Calculations on N on O's site in wurtzite ZnO [P63mc] (neutral, 1 unpaired electron) with r²SCAN yield an off-center displacement of N of 0.00 angstrom.